Simulation summary

| Compound | Symmetry | System | Functional | Remark | Q_eff (E_f + E_m) for diffusion via Ru vacancies at 300 °C [eV] | Q_eff (E_f + E_m) for diffusion via Si vacancies at 300 °C [eV] | Q_eff (300 °C, Ru antisite-vacancy pair, formation + migration) [eV] | Effective activation energy for divacancy-mediated diffusion at 300 °C (formation + migration) [eV] |
|---|---|---|---|---|---|---|---|---|
| RuSi | Pm-3m | 0.2 at.% excess Ru | RPBE + dilute-defect thermodynamics | the same calculation in r2SCAN missed its lab check on diffusion in compounds | 4.97 | 1.77 | 4.45 | 3.72 |